{"compound": "hexagonal BiSeBr", "space_group": "P63mc", "system": "biaxially strained by +1.5% in the (0001) plane", "method": "rVV10", "lowest optical phonon at the zone centre (negative if imaginary) [cm⁻¹]": 21.20}
{"compound": "Mg3HgTe4", "space_group": "P-43m", "system": "at 4 GPa", "method": "r2SCAN meta-GGA", "remark": "without LO-TO splitting", "highest zone-center phonon [cm⁻¹]": 299}